Simulation summary

Compound  System  Functional  Remark  Core-level C 1s binding-energy shift (relative to C bonded to 2 H, N and C in gaseous HNEtMe, after adding the adsorbate-free surface's work function) [eV]  Initial-state part of the C 1s shift (relative to C bonded to 2 H, N and C in gaseous HNEtMe, after adding the adsorbate-free surface's work function) [eV]  Final-state (screening) part of the C 1s shift (relative to C bonded to 2 H, N and C in gaseous HNEtMe, after adding the adsorbate-free surface's work function) [eV]
Ir(111) slab with a p(2×2) array of O adatoms in threefold fcc positions (¼ monolayer)  C atom (bonded to 2 H, N and C) of intact adsorbed HNEtMe, adsorption density 0.98 nm⁻²  r²SCAN ΔSCF on r²SCAN+rVV10 geometries  not checked against measurements  -0.42  1.83  -2.25